| Formula | Symmetry | System | Theory | Remark | Near-Fermi-level density of states (DOS, window half-width ≈ 0.4 eV) [states/eV per atom] |
|---|---|---|---|---|---|
| tetragonal Pd4Ag5 | I4/mmm | substitutional cadmium on the silver site (next to 6 Ag and 6 Pd), on 1 of 15 sublattice sites | HISS | doubtful | 0.186 |
| orthorhombic ScPdSi | Pnma | - | hybrid DFT (HSE06) | - | 0.342 |
| Ca3Au4Sn | R-3m | Pb substituting for Sn, 1 in 4 | r2SCAN+rVV10 | - | 0.374 |
| orthorhombic Mg5Sb | Cmmm | substitutional lithium on the magnesium site (site 2 of 3), on 1 of 30 sublattice sites | HSE12s | - | 0.345 |